Simulation summary

We ran r²SCAN+rVV10 on the reaction O-Zr(NEtMe)3* + H2O → O-Zr(NEtMe)2(OH)* + HNEtMe (co-reactant's ligand exchange; following O-H* + Zr(NEtMe)4 → O-Zr(NEtMe)3* + HNEtMe; the grafted Zr is bonded to one O and one OH of the surface) on amorphous InGaZnO<sub>4</sub> with 6.9 OH/nm² (1.16 nm² surface cell) (remark: one patch of a glass that a learned potential made) and found that its d_Zr-O (new bond, final state) is 2.06 Å and its d_H-O (new bond, final state) is 0.96 Å.
When the removal of one surface atom as SiBr(g) on Si(110), with one H on each top Si atom, after replacing 4.8 H per nm² by Br (1.25 nm² cell) is calculated with rev-vdW-DF2//r²SCAN+rVV10 (remark: not checked against measurements; an upper bound), the energy required for removal at the least strongly held site found, any ligands being taken from the surface is 4.94 eV.
When a recoiling Si atom in SiC (P63mc) (4H polytype, on one of the polytype's inequivalent sites, bonded to 4 C, 192-atom cell at 0 K, kicked along [-0.2 -0.8 1 0.35], 54° from pointing at a bonded neighbour, on a line that passes 0.7 Å from the Si atom 4.3 Å ahead) is calculated with r²SCAN molecular dynamics (remark: not checked against measurements; from the kinematics of one head-on collision with a free atom), the threshold Xe ion energy for any lasting displacement damage is 111 eV and the minimum incident electron energy to transfer the threshold displacement energy (any surviving defect) is 540 keV.
We ran PBE0-D3(BJ)//ωB97X-D3(BJ) on gaseous Zr(NEtMe) (name: (ethylmethylamido)zirconium) (remark: not checked against measurements; a ground state's spin is unsure) and found that its ionization energy without geometry relaxation is 5.54 eV, its IP_ad (cation rearranges during geometry optimization) is 5.39 eV, its E(neutral) − E(anion) with both at the neutral equilibrium geometry is 0.45 eV and its EA_ad is 0.55 eV.
When SiH2(NMe2)2 adsorbed on TiN(111), with a full layer of NH in the places of the next N (coverage 1.08 per nm², intact) is calculated with r²SCAN+rVV10 (remark: not checked against measurements; an idealized termination), the binding energy to the surface (negative if bound) is -0.53 eV.
When a C atom (bonded to H and 2 C, and to Si of the surface) of intact adsorbed MgCp2 on bare NiSi (010) substrate (Pnma axes, b < a, c) (areal coverage of 0.89 per square nanometer) is calculated with RPBE ΔSCF on r²SCAN+rVV10 geometries (remark: its lab check passed, but had no case like this; the thin slab distorts; the surface is metastable, as it has a lower form; partly dissociated, with a bond stretched by over 18%; at best metastable, as a reacted form is lower), the C 1s core-level binding energy (CLBE, Fermi-level reference, aligned to one measured peak) is 284.37 eV.
We ran PBE0-D3(BJ)//ωB97X-D3(BJ) on BH<sub>2</sub>(PH<sub>3</sub>) → BH<sub>2</sub> + PH<sub>3</sub> (gas phase) (remark: not checked against measurements) and found that its 0 K bond dissociation energy is 1.71 eV.
We ran HSE06-D3(BJ)//r²SCAN+rVV10 on the reaction O-H* + Ru(EtCp)(NC4H4) → O-Ru(EtCp)* + pyrrole (Ru(EtCp)(NC4H4) = (ethylcyclopentadienyl)(pyrrolyl)ruthenium) on amorphous Ta<sub>2</sub>O<sub>5</sub> with 4.7 OH/nm² (1.27 nm² supercell) (remark: r2SCAN+rVV10 missed its lab check on barriers; a lower path may exist; one patch of a glass that a learned potential made; the slab has a lower form) and found that its activation energy E<sub>a</sub> referenced to the adsorbed state is 1.44 eV and its ΔE‡ relative to the separated reactants is -0.74 eV.
When the reaction ScI2* + F* + HI(g) → ScI3* + HF(g) at a top Sc atom (originally bonded to 5 F) on fivefold site of ScF<sub>3</sub>(100) (1.62 nm² surface cell) is calculated with rev-vdW-DF2//r²SCAN+rVV10 (remark: not checked against measurements; a state may be metastable), the ligand uptake energy (negative = exothermic) is 1.28 eV.
We ran r²SCAN on HSE06 geometries on a vacancy of Ga in zinc-blende GaP (F-43m) (charge -1, spin 1, about C3v symmetry, nucleus: Ga with 4 P at 2.36 to 2.39 Å, 2.36 Å from the atom with the most spin, mean of 6 alike) and found that its atomic spin population (Voronoi partitioning) is 0.015 electrons.
When a Zn atom (neighbours O at 1.89, 1.94 and 1.96 Å; nearest metal In at 2.97 Å; 1.82 Å from the defect) at an O vacancy (charge +1; the missing O was bonded to 2 In and 2 Zn; nearest metals In at 1.8 Å, Zn at 1.8 Å, Zn at 2.4 Å, In at 2.4 Å and Zn at 3.7 Å) in amorphous In-Ga-Zn oxide (In:Ga:Zn = 2:1:3) is calculated with LAK on r²SCAN geometries (remark: not checked against measurements; a learned potential made the glass; it may ionize in a larger cell; the isotropic part lacks core polarization; this form is never the stable one in HSE06), the zinc-67 isotropic hyperfine constant is 64.1 MHz, the ⁶⁷Zn hyperfine coupling A<sub>xx</sub> (smallest-magnitude principal value) is 54.4 MHz, the intermediate-magnitude principal value of the ⁶⁷Zn hyperfine tensor is 56.4 MHz and the ⁶⁷Zn hyperfine principal value (largest in magnitude) is 81.4 MHz.
We ran RPBE//rev-vdW-DF2 on ZrI3 adsorbed on Si-terminated ZrSi2(021) (axes c < a < b) (remark: the same calculation in rev-vdW-DF2 missed its lab check on binding energies) and found that its ΔG of adsorption at 200 °C and a pressure of 10 Pa, harmonic adsorbate model is -0.85 eV, its ΔG of adsorption at 300 °C and a pressure of 10 Pa, harmonic adsorbate model is -0.56 eV and its ΔG of adsorption at 400 °C and a pressure of 10 Pa, harmonic adsorbate model is -0.27 eV.
When a Ga dangling bond (backed by two As and one O) near the interface of Al2O3 on Ga-terminated GaAs(001) (0.5 Å into the GaAs from interface 2, the lower cation-terminated (001) face of GaAs against Al2O3, total charge +1, reaction: Ga-H + H in a bond of the channel → bare Ga + H2) is calculated with hybrid DFT (HSE06) (remark: one path at one site in one model; the bonds that change differ from those named; the reactants have a lower arrangement; not checked against measurements), the forward reaction barrier is 0.73 eV and the energy change of the reaction (products minus reactants) is -0.42 eV.
When phosphorus at the zirconium position (P<sub>Zr</sub>) in HfZrO<sub>4</sub> (P-1) (atomically ordered alloy, each species in equilibrium with its pure elemental phase) is calculated with rev-vdW-DF2 with HSE06 band edges (remark: not checked against measurements), the defect formation enthalpy with the Fermi energy at midgap is 6.68 eV and the thermodynamically stable charge state at E<sub>F</sub> = E<sub>VBM</sub> + E<sub>g</sub>/2 is 1 e.
We ran HSE06//r²SCAN+rVV10 on the removal of one surface atom as ZnF2(g) on initially pristine wurtzite-phase ZnO (10-10) after 1 O → 2 F exchange at 6.0 O per nm² (1.34 nm² surface cell) (remark: not checked against measurements; an upper bound) and found that its energy required for removal at the least strongly held site found, any ligands being taken from the surface is 3.68 eV.
We ran r²SCAN with HSE06 band edges on iron at the silicon position (Fe<sub>Si</sub>) in alpha-Si<sub>3</sub>N<sub>4</sub> (Wyckoff 6c, CN = 4 (N), d<sub>avg</sub> = 1.74 Å, growth conditions minimizing the formation energy, with μ_Fe − μ_Fe(element) = 0 eV and μ_Si − μ_Si(element) = -1.6 eV) (remark: not converged with the cell's size; not checked against measurements) and found that its E<sub>form</sub> at the VBM (q = +2) is 2.44 eV.
We ran RPBE//rev-vdW-DF2 on N(CH<sub>3</sub>)<sub>3</sub> adlayer on the Al/Co-terminated CoAl(110) surface (surface cell area 0.91 nm²) (remark: not checked against measurements) and found that its integral adsorption energy per adsorbate at 1.1 nm⁻² (negative if bound) is -0.07 eV and its integral adsorption energy per adsorbate at 2.2 nm⁻² (negative if bound) is 0.23 eV.
We ran detailed balance with unit sticking on optB88-vdW//rev-vdW-DF2 on SiF<sub>3</sub>I adspecies on the Si termination of NbSi<sub>2</sub>(10-12) (remark: the same calculation in rev-vdW-DF2 missed its lab check on binding energies) and found that its log10(k<sub>des</sub>/s⁻¹) at 200 °C is 12.5, its log10(k<sub>des</sub>/s⁻¹) at 300 °C is 13.0 and its log10(k<sub>des</sub>/s⁻¹) at 400 °C is 13.3.
When the H-transfer step from adsorbed CH<sub>2</sub>CHCHC to the W(110) surface, CH<sub>2</sub>CHCHC* → CHCHCHC* + H* is calculated with rev-vdW-DF2, the TS C···H distance (bond cleavage) is 1.53 Å, the TS imaginary mode frequency with a frozen slab (absolute value) is 999 cm-1, the net atomic Bader charges summed over the adsorbate in the transition state is -1.82 e and the ZPE correction to E<sub>a</sub>,fwd is -0.12 eV.
When oxygen in an interstitial position (O<sub>i</sub>) in Ni<sub>2</sub>Si (Pnma) (ground-state configuration, O adjacent to 2 Si and 4 Ni, O<sub>2</sub> gas as the O reservoir) is calculated with RPBE on rescaled r²SCAN geometries (remark: not checked against measurements), the heat of solution without zero-point correction is 0.45 eV and the energy of dissolution (r2SCAN ZPVE included) is 0.47 eV.
When the gas-phase DEA reaction WO<sub>2</sub>(OH) + e⁻ → WO(OH)⁻ + O is calculated with ωB97M-V//ωB97X-D3(BJ) (remark: not checked against measurements; a ground state's spin is unsure), the thermochemical reaction threshold ΔE(0 K) is 5.57 eV.
We ran DD-RSH-CAM on potassium in an interstitial position (K<sub>i</sub>) in ZrO<sub>2</sub> (P4<sub>2</sub>/nmc) (remark: a lower state may be missing; the carriers may be the host's own; this method missed its lab check on levels) and found that its zero-phonon line energy E<sub>ZPL</sub> for capture of a hole by the defect with charge 0 is 5.72 eV, its lattice relaxation energy for hole capture by the 0 charge state is 0.46 eV, its average vibrational quantum for hole capture by a center of charge 0 is 78 meV, its HR factor S, lower limit (h⁺ capture, charge state 0) is 5.9, its crossing-point barrier for nonradiative multiphonon hole capture by the center in charge state 0 is 15.06 eV and its luminescence peak if a centre of charge 0 captures a hole radiatively is 5.26 eV.
We ran PBEsol (partly with r²SCAN force constants) + T-matrix and Boltzmann transport on Al on In's site in wurtzite InN (P63mc) (neutral, 1e20 defects/cm³) (remark: the same calculation in r2SCAN missed its lab check; the host's gap nearly or wholly closes in this functional) and found that its ⟨τ<sub>ph</sub>-def⁻¹⟩ at 0.5 THz (mass difference only) is 0.012 ns⁻¹, its ⟨τ<sub>ph</sub>-def⁻¹⟩ at 1 THz (mass difference only) is 0.18 ns⁻¹, its ⟨τ<sub>ph</sub>-def⁻¹⟩ at 1.5 THz (mass difference only) is 0.86 ns⁻¹, its ⟨τ<sub>ph</sub>-def⁻¹⟩ at 2 THz (mass difference only) is 2.5 ns⁻¹, its ⟨τ<sub>ph</sub>-def⁻¹⟩ at 3 THz (mass difference only) is 20 ns⁻¹ and its ⟨τ<sub>ph</sub>-def⁻¹⟩ at 4 THz (mass difference only) is 50 ns⁻¹.
We ran DFT (r2SCAN) on an H atom (of a hydroxyl; nearest O at 0.984 and 2.04 Å; its O has In at 2.18 Å (which has 6 O), In at 2.23 Å (5 O), In at 2.36 Å (6 O)) at interstitial H (charge +1; as a hydroxyl; nearest metals In at 2.5 Å, In at 2.6 Å, In at 2.9 Å, In at 3.1 Å and In at 3.3 Å) in a-In<sub>2</sub>O<sub>3</sub> (remark: such values missed their lab check, which had only other elements; a learned potential made the glass; the structure isn't a minimum in HSE06) and found that its ²H quadrupole coupling constant C_Q is 0.244 MHz and its asymmetry parameter of the nuclear quadrupole interaction is 0.08.
We ran PBEsol + Landauer transport on the Σ65 (11 3 0)[001] symmetric tilt grain boundary in bcc Ta (remark: the same calculation in r2SCAN missed its lab check) and found that its specific resistance (resistance × area) is 0.596 fΩ m², its mean electron reflectance is 52.0 % and its Landauer conductance per unit area is 0.8716 ×10¹⁵ S/m².
We ran RPBE//rev-vdW-DF2 on an adlayer of OH on Si-terminated TiSi<sub>2</sub>(111) in the C54 phase (surface cell area 1.36 nm²) (remark: not checked against measurements; the surface itself rearranges; may be far too high, as forms that rebuild the surface were set aside) and found that its E<sub>form</sub> per adsorbate (mean, 8.8 nm⁻², reference states H<sub>2</sub>O(g), H<sub>2</sub>(g)) is -0.70 eV, its E<sub>form</sub> per adsorbate (mean, 11.0 nm⁻², reference states H<sub>2</sub>O(g), H<sub>2</sub>(g)) is -0.66 eV and its E<sub>form</sub> per adsorbate (mean, 13.2 nm⁻², reference states H<sub>2</sub>O(g), H<sub>2</sub>(g)) is -0.61 eV.
When RuAl (Pm-3m) (under (110)[1-11] shear, all other stress components relaxed) is calculated with RPBE (remark: the same calculation in r2SCAN missed its lab check; in r2SCAN an instability sets in before the peak), the theoretical shear strength at the first true-stress peak is 16.1 GPa.
We ran DFT (r2SCAN) on an a-Ta<sub>2</sub>O<sub>5</sub> dielectric layer contacted on both sides by TiN(001) (remark: one small model of the interface) and found that its net electron gain of the electrode per interface area, Bader partitioning is -1.48 per nm².
We ran CCSD(T)//ωB97X-D3(BJ) on the gas-phase ion-pair formation e⁻ + Zr(OMe)3 → Zr(OMe)2⁺ + OCH3⁻ + e⁻ (remark: not checked against measurements) and found that its thermochemical reaction threshold ΔE(0 K) is 9.50 eV.
When decomposition of adsorbed CH<sub>3</sub>CH(CH<sub>3</sub>)NCCHNC(CH<sub>3</sub>)CH<sub>3</sub> to adsorbed CH<sub>3</sub>CH(CH<sub>3</sub>)NCCHN and adsorbed CH<sub>3</sub>CCH<sub>3</sub> on Co/Si-terminated CoSi(100) is calculated with rev-vdW-DF2 (remark: not checked against measurements), the surface reaction energy ΔE, each adsorbate in its own cell is 0.17 eV.
When tungsten in an interstitial position (W<sub>i</sub>) in cubic BAs is calculated with r²SCAN with HSE06 band edges (remark: a lower state may be missing; spin-orbit coupling matters here, and is left out; less sure for a partly filled d or f shell; a charge may not be stable), the double donor level (2+/+) above E<sub>v</sub> is 0.16 eV and the double donor level (2+/+) below E<sub>c</sub> is 1.67 eV.
We ran DFT (PBEsol) on Cu3 cluster on Rh(111) (energetically best arrangement flat on the substrate) and found that its shortest Cu-Cu bond length in the cluster is 2.48 Å, its d<sub>min</sub> to surface Rh is 2.49 Å, its Bader charge transfer from the cluster to the support (positive when the cluster loses electrons) is 0.37 e, its total Hirshfeld spin moment of the cluster is 0.0 μ_B and its metal–support adhesion energy of the whole cluster, with the free cluster held in its adsorbed shape (positive if bound) is 7.25 eV.